DFT results

RPBE//rev-vdW-DF2 gives NBN* → BN* + N* on Rh(111) a barrier height from the adsorbed reactant to the transition state of 0.98 eV.
RPBE//rev-vdW-DF2 gives the reaction SiH3SiH* → SiH3* + SiH* on Ni-terminated δ-Ni2Si(100) (axes b < a < c) a barrier height from the adsorbed reactant to the transition state of 0.23 eV.